First-principles data

compound, case, functional, remark, result
non-crystalline In–Ga–Zn oxide with [In]:[Ga]:[Zn] = 5:1:6, "O atom (neighbours Zn at 2.12 Å (which has 4 O), In at 2.13 Å (5 O), In at 2.16 Å (5 O), Zn at 2.17 Å (5 O); 2.27 Å from the defect) at an O vacancy (charge +2; the missing O was bonded to 1 In and 3 Zn; nearest metals Zn at 2.0 Å, In at 2.3 Å, Zn at 2.4 Å, Zn at 2.5 Å and In at 3.6 Å), broadened by 1 eV, energy scale aligned to the experimental peak of ZnO", r²SCAN with half a core hole, such values missed their lab check; a learned potential made the glass, "O K-edge onset energy (σ = 0.25 Mb) 530.98 eV; O K-edge XAS intensity-weighted average energy (IWAE, 528–548 eV) 538.19 eV; position of the 1st of 5 absorption peaks at the O K edge 533.0 eV; absorption peak position E_peak at the O K edge (peak 2 of 5) 537.0 eV; O K-edge photoabsorption peak location (no. 3 of 5) 539.2 eV; O K-edge XANES peak energy (peak 4 of 5) 543.2 eV"
non-crystalline In–Ga–Zn oxide with [In]:[Ga]:[Zn] = 2:1:2, "O atom (neighbours Ga at 1.92 Å (which has 5 O), Zn at 2.00 Å (4 O), In at 2.04 Å (5 O)), quenched structure 2, no defects, broadening of 1 eV, energy axis shifted so the ZnO peak matches experiment", r²SCAN with a full core hole, such values missed their lab check; a learned potential made the glass, "O K-edge onset energy (σ = 0.25 Mb) 531.43 eV; O K-edge XAS intensity-weighted average energy (IWAE, 528–548 eV) 538.72 eV; position of the 1st of 5 absorption peaks at the O K edge 534.5 eV; absorption peak position E_peak at the O K edge (peak 2 of 5) 537.7 eV; O K-edge photoabsorption peak location (no. 3 of 5) 540.0 eV; O K-edge XANES peak energy (peak 4 of 5) 544.6 eV"
am-Ga2O3, "O atom (neighbours Ga at 1.90 Å (which has 4 O), Ga at 1.91 Å (4 O), Ga at 1.96 Å (5 O); 2.48 Å from the defect) at an O vacancy (charge +2; the missing O was bonded to 3 Ga; nearest metals Ga at 2.3 Å, Ga at 2.4 Å, Ga at 2.7 Å, Ga at 3.0 Å and Ga at 3.3 Å), broadened by 1 eV, energy scale aligned to the experimental peak of ZnO", LAK with a full core hole on r²SCAN geometries, such values missed their lab check; a learned potential made the glass, "O K-edge onset energy (σ = 0.25 Mb) 532.40 eV; O K-edge XAS intensity-weighted average energy (IWAE, 528–548 eV) 538.67 eV; position of the 1st of 2 absorption peaks at the O K edge 533.5 eV; absorption peak position E_peak at the O K edge (peak 2 of 2) 540.3 eV"
low-density a-InGaZnO4 model with ρ = 4.75 g·cm⁻³, "O atom (neighbours Ga at 1.80 Å (which has 4 O), In at 2.11 Å (5 O), In at 2.13 Å (5 O)), quenched structure 1, no defects, broadening of 1 eV, energy axis shifted so the ZnO peak matches experiment", r²SCAN with half a core hole, such values missed their lab check; a learned potential made the glass, "O K-edge onset energy (σ = 0.25 Mb) 531.79 eV; O K-edge XAS intensity-weighted average energy (IWAE, 528–548 eV) 538.72 eV; position of the 1st of 2 absorption peaks at the O K edge 533.7 eV; absorption peak position E_peak at the O K edge (peak 2 of 2) 537.8 eV"
amorphous In-Zn oxide (In:Zn = 1:3), "O atom (neighbours Zn at 1.96 Å (which has 4 O), Zn at 1.98 Å (4 O), Zn at 2.00 Å (4 O), Zn at 2.00 Å (4 O)), defect-free, quenched sample 4, 1 eV broadening, energy scale calibrated to ZnO's measured peak", r²SCAN with half a core hole, such values missed their lab check; a learned potential made the glass, "O K-edge onset energy (σ = 0.25 Mb) 532.17 eV; O K-edge XAS intensity-weighted average energy (IWAE, 528–548 eV) 538.82 eV; position of the 1st of 4 absorption peaks at the O K edge 535.2 eV; absorption peak position E_peak at the O K edge (peak 2 of 4) 537.1 eV; O K-edge photoabsorption peak location (no. 3 of 4) 543.3 eV; O K-edge XANES peak energy (peak 4 of 4) 546.7 eV"
amorphous In2O3, "O atom (neighbours In at 2.03 Å (which has 5 O), In at 2.19 Å (6 O), In at 2.21 Å (6 O), In at 2.22 Å (5 O); 2.58 Å from the defect) at an O vacancy (charge +2; the missing O was bonded to 4 In; nearest metals In at 1.9 Å, In at 2.3 Å, In at 2.6 Å, In at 2.8 Å and In at 3.0 Å), 1 eV broadening, energy scale calibrated to ZnO's measured peak", LAK with a full core hole on r²SCAN geometries, such values missed their lab check; a learned potential made the glass, "O K-edge onset energy (σ = 0.25 Mb) 532.00 eV; O K-edge XAS intensity-weighted average energy (IWAE, 528–548 eV) 537.88 eV; position of the 1st of 2 absorption peaks at the O K edge 534.4 eV; absorption peak position E_peak at the O K edge (peak 2 of 2) 535.9 eV"
non-crystalline In–Ga–Zn oxide with [In]:[Ga]:[Zn] = 2:2:1, "O atom (of a hydroxyl; neighbours Ga at 1.92 Å (which has 5 O), Zn at 2.00 Å (4 O); H at 0.995 Å; 1.0 Å from the defect) at interstitial H (charge +1; as a hydroxyl; nearest metals Ga at 2.3 Å, Zn at 2.5 Å, Zn at 2.9 Å, In at 3.0 Å and In at 3.1 Å), broadened by 1 eV, energy scale aligned to the experimental peak of ZnO", r²SCAN with half a core hole, such values missed their lab check; a learned potential made the glass, "O K-edge onset energy (σ = 0.25 Mb) 534.28 eV; O K-edge XAS intensity-weighted average energy (IWAE, 528–548 eV) 539.99 eV; position of the 1st of 2 absorption peaks at the O K edge 537.9 eV; absorption peak position E_peak at the O K edge (peak 2 of 2) 540.4 eV"
non-crystalline In–Ga–Zn oxide with [In]:[Ga]:[Zn] = 10:1:1, "O atom (neighbours Zn at 1.99 Å (which has 5 O), In at 2.00 Å (5 O), In at 2.05 Å (5 O)), quenched structure 2, no defects, broadening of 1 eV, energy axis shifted so the ZnO peak matches experiment", r²SCAN with half a core hole, such values missed their lab check; a learned potential made the glass, "O K-edge onset energy (σ = 0.25 Mb) 530.94 eV; O K-edge XAS intensity-weighted average energy (IWAE, 528–548 eV) 538.82 eV; position of the 1st of 4 absorption peaks at the O K edge 532.8 eV; absorption peak position E_peak at the O K edge (peak 2 of 4) 534.5 eV; O K-edge photoabsorption peak location (no. 3 of 4) 538.4 eV; O K-edge XANES peak energy (peak 4 of 4) 545.2 eV"
non-crystalline In–Ga–Zn oxide with [In]:[Ga]:[Zn] = 5:1:3, "O atom (neighbours In at 2.07 Å (which has 5 O), In at 2.12 Å (6 O), In at 2.23 Å (5 O), In at 2.28 Å (5 O); 2.43 Å from the defect) at an O vacancy (charge +2; the missing O was bonded to 3 In; nearest metals In at 2.1 Å, In at 2.4 Å, In at 2.5 Å, Ga at 3.1 Å and Zn at 3.5 Å), broadened by 1 eV, energy scale aligned to the experimental peak of ZnO", r²SCAN with a full core hole, such values missed their lab check; a learned potential made the glass, "O K-edge onset energy (σ = 0.25 Mb) 531.52 eV; O K-edge XAS intensity-weighted average energy (IWAE, 528–548 eV) 538.74 eV; position of the 1st of 4 absorption peaks at the O K edge 532.8 eV; absorption peak position E_peak at the O K edge (peak 2 of 4) 535.3 eV; O K-edge photoabsorption peak location (no. 3 of 4) 537.5 eV; O K-edge XANES peak energy (peak 4 of 4) 546.9 eV"
amorphous InGaO_x (In/Ga = 3/1), "O atom (neighbours Ga at 1.85 Å (which has 4 O), In at 2.24 Å (6 O), In at 2.25 Å (5 O)), quenched structure 3, no defects, broadening of 1 eV, energy axis shifted so the ZnO peak matches experiment", r²SCAN with half a core hole, such values missed their lab check; a learned potential made the glass, "O K-edge onset energy (σ = 0.25 Mb) 531.52 eV; O K-edge XAS intensity-weighted average energy (IWAE, 528–548 eV) 538.49 eV; position of the 1st of 3 absorption peaks at the O K edge 533.2 eV; absorption peak position E_peak at the O K edge (peak 2 of 3) 536.6 eV; O K-edge photoabsorption peak location (no. 3 of 3) 540.1 eV"
non-crystalline In–Ga–Zn oxide with [In]:[Ga]:[Zn] = 1:3:2, "O atom (of a hydroxyl; neighbours Zn at 2.04 Å (which has 4 O), In at 2.13 Å (5 O), Zn at 2.36 Å (5 O); H at 0.971 Å; 0.97 Å from the defect) at interstitial H (charge +1; as a hydroxyl; nearest metals Zn at 2.4 Å, Zn at 2.5 Å, In at 2.6 Å, Zn at 2.7 Å and Zn at 3.0 Å), broadened by 1 eV, energy scale aligned to the experimental peak of ZnO", r²SCAN with a full core hole, such values missed their lab check; a learned potential made the glass, "O K-edge onset energy (σ = 0.25 Mb) 533.27 eV; O K-edge XAS intensity-weighted average energy (IWAE, 528–548 eV) 539.12 eV; oxygen K-shell absorption peak energy Ep (only peak) 535.9 eV"
non-crystalline In–Ga–Zn oxide with [In]:[Ga]:[Zn] = 1:2:1, "O atom (neighbours Zn at 1.87 Å (which has 3 O), Ga at 1.88 Å (5 O), Zn at 2.09 Å (4 O), In at 2.36 Å (6 O); 2.41 Å from the defect) at an O vacancy (charge +2; the missing O was bonded to 1 Ga and 3 Zn; nearest metals Zn at 2.2 Å, Zn at 2.4 Å, Ga at 2.7 Å, Zn at 2.9 Å and In at 3.5 Å), broadened by 1 eV, energy scale aligned to the experimental peak of ZnO", LAK with a full core hole on r²SCAN geometries, such values missed their lab check; a learned potential made the glass, "O K-edge onset energy (σ = 0.25 Mb) 532.21 eV; O K-edge XAS intensity-weighted average energy (IWAE, 528–548 eV) 538.80 eV; position of the 1st of 3 absorption peaks at the O K edge 535.4 eV; absorption peak position E_peak at the O K edge (peak 2 of 3) 539.5 eV; O K-edge photoabsorption peak location (no. 3 of 3) 543.5 eV"
amorphous In-Ga-Zn oxide (In:Ga:Zn = 3:1:2), "O atom (neighbours Ga at 1.86 Å (which has 5 O), Zn at 1.98 Å (4 O), Zn at 2.16 Å (5 O), In at 2.21 Å (5 O)), defect-free, quenched sample 2, 1 eV broadening, energy scale calibrated to ZnO's measured peak", r²SCAN with half a core hole, such values missed their lab check; a learned potential made the glass, "O K-edge onset energy (σ = 0.25 Mb) 532.01 eV; O K-edge XAS intensity-weighted average energy (IWAE, 528–548 eV) 538.89 eV; position of the 1st of 3 absorption peaks at the O K edge 534.8 eV; absorption peak position E_peak at the O K edge (peak 2 of 3) 537.4 eV; O K-edge photoabsorption peak location (no. 3 of 3) 540.0 eV"
amorphous InZnO_x (In/Zn = 1/1), "O atom (of a hydroxyl; neighbours In at 2.15 Å (which has 6 O), In at 2.16 Å (5 O), In at 2.64 Å (6 O); H at 0.970 Å; 0.97 Å from the defect) at interstitial H (charge +1; as a hydroxyl; nearest metals In at 2.5 Å, In at 2.6 Å, In at 2.9 Å, In at 3.2 Å and Zn at 3.2 Å), broadened by 1 eV, energy scale aligned to the experimental peak of ZnO", r²SCAN with half a core hole, such values missed their lab check; a learned potential made the glass; includes a lasting rearrangement of the glass, "O K-edge onset energy (σ = 0.25 Mb) 533.54 eV; O K-edge XAS intensity-weighted average energy (IWAE, 528–548 eV) 539.73 eV; position of the 1st of 2 absorption peaks at the O K edge 536.3 eV; absorption peak position E_peak at the O K edge (peak 2 of 2) 541.5 eV"
amorphous In-Ga-Zn oxide (In:Ga:Zn = 4:2:3), "O atom (neighbours Zn at 1.93 Å (which has 4 O), Zn at 1.96 Å (5 O), In at 2.12 Å (5 O), Zn at 2.32 Å (5 O)), defect-free, quenched sample 4, 1 eV broadening, energy scale calibrated to ZnO's measured peak", r²SCAN with half a core hole, such values missed their lab check; a learned potential made the glass, "O K-edge onset energy (σ = 0.25 Mb) 531.28 eV; O K-edge XAS intensity-weighted average energy (IWAE, 528–548 eV) 538.64 eV; position of the 1st of 2 absorption peaks at the O K edge 536.2 eV; absorption peak position E_peak at the O K edge (peak 2 of 2) 538.9 eV"
amorphous In-Ga-Zn oxide (In:Ga:Zn = 3:1:1), "O atom (neighbours In at 2.12 Å (which has 6 O), In at 2.19 Å (5 O), In at 2.20 Å (6 O), In at 2.25 Å (6 O)), defect-free, quenched sample 3, 1 eV broadening, energy scale calibrated to ZnO's measured peak", r²SCAN with a full core hole, such values missed their lab check; a learned potential made the glass, "O K-edge onset energy (σ = 0.25 Mb) 531.87 eV; O K-edge XAS intensity-weighted average energy (IWAE, 528–548 eV) 538.24 eV; position of the 1st of 2 absorption peaks at the O K edge 533.5 eV; absorption peak position E_peak at the O K edge (peak 2 of 2) 538.7 eV"
non-crystalline In–Ga–Zn oxide with [In]:[Ga]:[Zn] = 1:3:6, "O atom (neighbours Ga at 1.86 Å (which has 4 O), Zn at 1.92 Å (3 O), Zn at 2.13 Å (4 O), In at 2.29 Å (6 O); 2.5 Å from the defect) at an O vacancy (charge +2; the missing O was bonded to 1 Ga and 3 Zn; nearest metals Zn at 2.2 Å, Ga at 2.5 Å, Zn at 2.6 Å, Zn at 2.7 Å and Zn at 3.4 Å), broadened by 1 eV, energy scale aligned to the experimental peak of ZnO", r²SCAN with a full core hole, such values missed their lab check; a learned potential made the glass, "O K-edge onset energy (σ = 0.25 Mb) 532.32 eV; O K-edge XAS intensity-weighted average energy (IWAE, 528–548 eV) 538.91 eV; position of the 1st of 3 absorption peaks at the O K edge 534.1 eV; absorption peak position E_peak at the O K edge (peak 2 of 3) 539.8 eV; O K-edge photoabsorption peak location (no. 3 of 3) 546.2 eV"
non-crystalline In–Ga–Zn oxide with [In]:[Ga]:[Zn] = 4:1:1, "O atom (of a hydroxyl; neighbours In at 2.17 Å (which has 5 O), In at 2.24 Å (6 O), In at 2.33 Å (6 O); H at 0.977 Å; 0.98 Å from the defect) at interstitial H (charge +1; as a hydroxyl; nearest metals In at 2.5 Å, In at 2.6 Å, In at 2.8 Å, Ga at 3.1 Å and In at 3.1 Å), broadened by 1 eV, energy scale aligned to the experimental peak of ZnO", LAK with a full core hole on r²SCAN geometries, such values missed their lab check; a learned potential made the glass, "O K-edge onset energy (σ = 0.25 Mb) 533.69 eV; O K-edge XAS intensity-weighted average energy (IWAE, 528–548 eV) 538.90 eV; position of the 1st of 2 absorption peaks at the O K edge 536.4 eV; absorption peak position E_peak at the O K edge (peak 2 of 2) 538.9 eV"
non-crystalline In–Ga–Zn oxide with [In]:[Ga]:[Zn] = 1:1:2, "O atom (neighbours In at 2.12 Å (which has 6 O), Zn at 2.14 Å (5 O), In at 2.16 Å (5 O), Zn at 2.17 Å (5 O)), quenched structure 2, no defects, broadening of 1 eV, energy axis shifted so the ZnO peak matches experiment", LAK with a full core hole on r²SCAN geometries, such values missed their lab check; a learned potential made the glass, "O K-edge onset energy (σ = 0.25 Mb) 531.30 eV; O K-edge XAS intensity-weighted average energy (IWAE, 528–548 eV) 538.09 eV; position of the 1st of 3 absorption peaks at the O K edge 535.3 eV; absorption peak position E_peak at the O K edge (peak 2 of 3) 538.3 eV; O K-edge photoabsorption peak location (no. 3 of 3) 545.3 eV"
amorphous InGaO_x (In/Ga = 1/1), "O atom (neighbours Ga at 1.84 Å (which has 4 O), In at 2.02 Å (4 O), In at 2.25 Å (5 O)), quenched structure 4, no defects, broadening of 1 eV, energy axis shifted so the ZnO peak matches experiment", r²SCAN with a full core hole, such values missed their lab check; a learned potential made the glass, "O K-edge onset energy (σ = 0.25 Mb) 531.43 eV; O K-edge XAS intensity-weighted average energy (IWAE, 528–548 eV) 538.70 eV; position of the 1st of 4 absorption peaks at the O K edge 532.7 eV; absorption peak position E_peak at the O K edge (peak 2 of 4) 535.8 eV; O K-edge photoabsorption peak location (no. 3 of 4) 540.7 eV; O K-edge XANES peak energy (peak 4 of 4) 547.3 eV"
non-crystalline In–Ga–Zn oxide with [In]:[Ga]:[Zn] = 1:1:4, "O atom (neighbours Ga at 1.89 Å (which has 4 O), Zn at 2.03 Å (4 O), Ga at 2.15 Å (5 O), In at 2.17 Å (5 O)), quenched structure 3, no defects, broadening of 1 eV, energy axis shifted so the ZnO peak matches experiment", LAK with a full core hole on r²SCAN geometries, such values missed their lab check; a learned potential made the glass, "O K-edge onset energy (σ = 0.25 Mb) 532.31 eV; O K-edge XAS intensity-weighted average energy (IWAE, 528–548 eV) 538.73 eV; position of the 1st of 3 absorption peaks at the O K edge 534.7 eV; absorption peak position E_peak at the O K edge (peak 2 of 3) 540.2 eV; O K-edge photoabsorption peak location (no. 3 of 3) 544.3 eV"